First-principles data

HISS gives the (100) facet of Cs2CuMnCl6 (I4/mmm) (t_film = 14.4 Å) a net magnetic moment of 0.4 μB per atom.